First-principles data

Within ωB97X-D3(BJ), the gas-phase oxygen transfer NiCl2 + N2O → NiOCl2 + N2 is found to have a Ni-O distance (new bond in the first product) of 1.70 Å, a Ni-O Mayer bond order (new bond in the first product) of 1.25 and a Hirshfeld charge on the Ni in the first product of 0.38 e.

the gas-phase protolysis Ni(Me-amd)2 + HCOOH → Ni(Me-amd)(HCOO) + HMe-amd (HMe-amd: N,N'-dimethylacetamidine, Me-amd: N,N'-dimethylacetamidinate) was studied in ωB97X-D3(BJ) (remark: spin-contaminated), where its Ni-O distance (new bond in the first product) equals 1.97 Å, its Ni-O Mayer bond order (new bond in the first product) equals 1.05 and its Hirshfeld charge on the Ni in the first product equals 0.28 e.